Calculated properties

At the HSE level, Zn incorporated on the Ga sublattice (ZnGa) in a sheet of GaBNP (site fraction 1/8) (remark: doubtful: it includes the strain energy of another functional's geometry) shows a substitution energy of 1.6 eV.
According to optB88-vdW, Pb incorporated on the Ge sublattice (PbGe) (next to 2 Ge, 4 Hf and 3 Zr) in ZrHfGe2 (Pmc21) (site fraction 1/16) (remark: doubtful: it includes the strain energy of another functional's geometry) has a substitution energy of 2.2 eV.
At the GGA-PBEsol level, Ru incorporated on the Ir sublattice (RuIr) (next to 12 Ir) in Ir7Nb (Fm-3m) (site fraction 1/28) (remark: doubtful) shows a substitution energy of -0.2 eV.
At the r²SCAN level, In incorporated on the Al sublattice (InAl) in AlZnAg2Te4 (I-4) (site fraction 1/4) shows a substitution energy of 0.3 eV.
At the HSE level, As incorporated on the S sublattice (AsS) (site 1 of 4) in HgCdSSe (Cm) (site fraction 1/8) (remark: doubtful: it includes the strain energy of another functional's geometry) shows a substitution energy of 1.9 eV.
At the vdW-DF-cx level, Cd substituting for Au in Sc3NiAu2 (P4/mmm) (1 in 8) (remark: doubtful: it includes the strain energy of another functional's geometry) shows a substitution energy of 1.1 eV.
According to LDA, Zn substituting for Ta in β-TaNO (P21/c) (1 in 8) (remark: doubtful: it includes the strain energy of another functional's geometry) has a substitution energy of 8.5 eV.
At the HSE level, Ga substituting for In in Sr6In2NF (Fm-3m) (1 in 8) (remark: doubtful: it includes the strain energy of another functional's geometry) shows a substitution energy of 0.5 eV.
At the MACE-MPA-0 (machine-learned potential) level, vanadium incorporated on the Nb sublattice in Mo3Nb2Ta (P4/mmm) (site fraction 1/8) shows a substitution energy of 0.2 eV.
According to MACE-MPA-0 (machine-learned potential), Se incorporated on the S sublattice (SeS) in Zr2S (P-3m1) (site fraction 1/9) has a substitution energy of 0.8 eV.
According to r2SCAN+rVV10, Ni substituting for Ir in VMnIr2 (P4/mmm) (1 in 16) (remark: doubtful: it includes the strain energy of another functional's geometry) has a substitution energy of 0.6 eV.
At the PET-OMAD-S (machine-learned potential) level, Ti incorporated on the Sn sublattice (TiSn) in stannite-type SnHgCu2S4 (site fraction 1/4) shows a substitution energy of -2.2 eV.
According to r²SCAN, Sn incorporated on the Bi sublattice (SnBi) (site 2 of 2) in ZrBi2SrO6 (R3) (site fraction 1/8) has a substitution energy of 0.4 eV.
According to PBEsol+SOC, Sc substituting for Y (17-fold site) in YSi3 (I4/mmm) (1 in 8) has a substitution energy of 0.4 eV.
At the PET-OMat-S (machine-learned potential) level, Ni incorporated on the Co sublattice (NiCo) in CoFe2 (I4/mmm) (site fraction 1/9) shows a substitution energy of 0.3 eV.
At the r2SCAN+SOC level, Sb incorporated on the Se sublattice (SbSe) (site 2 of 2) in Pb2SSe (Pmmm) (site fraction 1/6) shows a substitution energy of 1.8 eV.